Calculated properties

Formula; Space group; Method; Result
Mg2ZnP2; P3m1; r2SCAN shifted to the HSE06 gap; "n(E ⊥ c) at 589 nm 3.34; RI at 589 nm (along c) 3.48"
trigonal Ag₂Sc₂TiS₆; #162; r2SCAN shifted to the HSE06 gap; "n(E ⊥ c) at 589 nm 4.14; RI at 589 nm (along c) 3.61"
monoclinic LiAc₂NbO₆; #14; r2SCAN shifted to the HSE06 gap; "refractive index at 589 nm at 22° to the c axis 2.12; index of refraction along b at a wavelength of 589 nm 2.13; 589 nm refractive index along an indicatrix axis inclined at 13° to a 2.14"
monoclinic MgPbAt₄; #12; r2SCAN shifted to the HSE06 gap + spin-orbit coupling; "refractive index at 589 nm nearly parallel to a* 3.20; index of refraction along b at a wavelength of 589 nm 3.52; refractive index at 589 nm at 5° to the c axis 3.53"
Rb2NpPu2S6; C2/m; r2SCAN+rVV10 shifted to the HSE06 gap; "refractive index at 589 nm nearly normal to the ab plane 2.09; index of refraction along b at a wavelength of 589 nm 3.24; 589 nm refractive index along an indicatrix axis inclined at 3° to a 3.29"
orthorhombic AgInSnSe₄; #74; r2SCAN+rVV10 shifted to the HSE06 gap; "refractive index along the a axis at 589 nm 2.93; index of refraction along b at a wavelength of 589 nm 3.17; RI at 589 nm (along c) 3.11"
TcI3Br; P21/m; r2SCAN+rVV10 shifted to the HSE06 gap; "589 nm refractive index along an indicatrix axis inclined at 37° to a 3.48; index of refraction at 40° to the b-axis for a wavelength of 589 nm 3.53; index of refraction at 50° to the b-axis for a wavelength of 589 nm 3.80"
hexagonal SrCaTe₂; #194; r2SCAN+rVV10 shifted to the HSE06 gap; "n(E ⊥ c) at 589 nm 2.53; RI at 589 nm (along c) 2.66"
trigonal FrCrMo₂O₈; #164; r2SCAN+U shifted to the HSE06 gap; "n(E ⊥ c) at 589 nm 1.92; RI at 589 nm (along c) 1.90"
monoclinic BaAl₂TeO₆; #15; r2SCAN shifted to the HSE06 gap; "index of refraction along b at a wavelength of 589 nm 1.79; 589 nm refractive index along an indicatrix axis inclined at 21° to a 1.82; refractive index at 589 nm at 38° to the c axis 1.90"
C2H10CdCl4N2; P21/c; r2SCAN+rVV10 shifted to the HSE06 gap; "589 nm refractive index along an indicatrix axis inclined at 34° to a 1.72; index of refraction along b at a wavelength of 589 nm 1.74; refractive index at 589 nm at 32° to the c axis 1.74"
triclinic C₁₅H₁₄N₂OSe; #2; r2SCAN+rVV10 shifted to the HSE06 gap; "index of refraction at 41° to the b-axis for a wavelength of 589 nm 1.69; refractive index at 589 nm at 34° to the c axis 2.11; 589 nm refractive index along an indicatrix axis inclined at 30° to a 2.44"
monoclinic TlPm(SO₄)₂; #12; r2SCAN shifted to the HSE06 gap; "589 nm refractive index along an indicatrix axis inclined at 6° to a 1.64; index of refraction along b at a wavelength of 589 nm 1.64; refractive index at 589 nm nearly normal to the ab plane 1.67"
orthorhombic K₄HCl₃; #65; r2SCAN+rVV10 shifted to the HSE06 gap; "refractive index along the a axis at 589 nm 1.57; index of refraction along b at a wavelength of 589 nm 1.57; RI at 589 nm (along c) 1.58"
C20H10O4; P-1; r2SCAN+rVV10 shifted to the HSE06 gap; "index of refraction at 32° to the b-axis for a wavelength of 589 nm 1.96; refractive index at 589 nm at 27° to the c axis 1.98; 589 nm refractive index along an indicatrix axis inclined at 32° to a 2.28"
orthorhombic Rb₂PbSnO₄; #31; r2SCAN shifted to the HSE06 gap; "refractive index along the a axis at 589 nm 2.03; index of refraction along b at a wavelength of 589 nm 1.89; RI at 589 nm (along c) 1.90"